Computed values

FeZnO2 [Amm2]
functional: G0W0@HSE06
smallest same-spin direct gap from G0W0 on top of HSE06: 1.37 eV
energy separation between spin-up and spin-down conduction band minima from one-shot GW on HSE06: 0.00 eV
G₀W₀(HSE06) fundamental gap: 1.25 eV
splitting between majority- and minority-spin valence band edges in HSE06-based G0W0: 0.00 eV

Cu2Ge3O8 [C2/m]
functional: G0W0@HSE06
smallest same-spin direct gap from G0W0 on top of HSE06: 4.82 eV
energy separation between spin-up and spin-down conduction band minima from one-shot GW on HSE06: 0.00 eV
G₀W₀(HSE06) fundamental gap: 4.80 eV
splitting between majority- and minority-spin valence band edges in HSE06-based G0W0: 0.00 eV

Cu3HgMnSbO6 [P1]
functional: G0W0@HSE06
smallest same-spin direct gap from G0W0 on top of HSE06: 2.05 eV
energy separation between spin-up and spin-down conduction band minima from one-shot GW on HSE06: 0.00 eV
G₀W₀(HSE06) fundamental gap: 1.88 eV
splitting between majority- and minority-spin valence band edges in HSE06-based G0W0: 0.00 eV

orthorhombic CuLa2O4
functional: G0W0@HSE06
smallest same-spin direct gap from G0W0 on top of HSE06: 4.24 eV
energy separation between spin-up and spin-down conduction band minima from one-shot GW on HSE06: 0.00 eV
G₀W₀(HSE06) fundamental gap: 4.08 eV
splitting between majority- and minority-spin valence band edges in HSE06-based G0W0: 0.00 eV

PtCu2Y2SrBa2O10 [C2/m]
functional: G0W0@HSE06
smallest same-spin direct gap from G0W0 on top of HSE06: 4.47 eV
energy separation between spin-up and spin-down conduction band minima from one-shot GW on HSE06: 0.00 eV
G₀W₀(HSE06) fundamental gap: 4.34 eV
splitting between majority- and minority-spin valence band edges in HSE06-based G0W0: 0.00 eV